Simulation summary

formula  symmetry  system  theory  remark  result
SiCl₂ on Ni-terminated δ-Ni₂Si(100) (b < a < c setting) with 13.4 Si nm⁻² preadsorbed  -  in-plane cell area 1.05 nm²  RPBE//rev-vdW-DF2  the same calculation in rev-vdW-DF2 missed its lab check on clean surfaces; the surface itself rearranges; the layer rearranges into a higher form than its reference, and a lower one may exist  ΔE_ads (negative for stable adsorption) -1.56 eV; E_ads − E_ads(clean surface), positive if weaker 0.31 eV
Ge-for-Ru substitution in amorphous Ru₇₂B₂₈  -  averaged over sites  r2SCAN  this method missed its lab check; a learned potential made the glass; some hops end in hardly any well; some hops don't start from their lowest state; some hops differ from the host atom's; only 2 sites gave a value; sites were chosen for an easy hop of the host's atom  vacancy-hop activation energy relative to Ru self-diffusion (migration barrier difference minus binding energy) -0.74 eV
HfSiO₄  I4₁/amd, No. 141  (Si_{Hf} + F_{O}) complex, charge 0, spin 1/2, about C1 symmetry, nucleus: O with 1 Si at 1.61 Å and 1 Hf at 2.04 Å, 2.49 Å from the atom with the most spin  PBEsol on HSE06 geometries  -  a_iso(¹⁷O) -25.3 MHz; anisotropic ¹⁷O hyperfine coupling constant b (A∥ = a + 2b) -5.97 MHz; eQV_zz/h at the ¹⁷O nucleus -2.91 MHz; site spin magnetisation (Voronoi-cell integration) 0.046 electrons
aqueous cleavage of the Si-N bond of SiCl(OH)2-NHSiH3 (a cluster model of nitride with leftover Cl) by OH⁻ with N(CH3)4⁺  -  3 additional explicit water molecules, 1 M preassociated etchant, associative pathway  ωB97M-V/SMD//B3LYP-D4  this method missed its lab check  Gibbs free energy of association of the separated reactants into the reactant complex at 25 °C -34.6 kJ mol⁻¹; ΔG‡(TS1) vs. separated reactants (Si–O formation + H transfer, 25 °C) 24.4 kJ mol⁻¹; Gibbs free energy of the first intermediate (adduct) relative to the separated reactants at 25 °C -37.5 kJ mol⁻¹; G_rel of the 2nd TS (H transfer, 25 °C, reference: reactants at infinite separation) 34.6 kJ mol⁻¹; Gibbs free energy change from the separated reactants to the second intermediate, an adduct, at 25 °C 7.0 kJ mol⁻¹; Gibbs free energy change from the isolated reactants to transition state 3 (silicon–nitrogen bond scission) at 25 °C 11.6 kJ mol⁻¹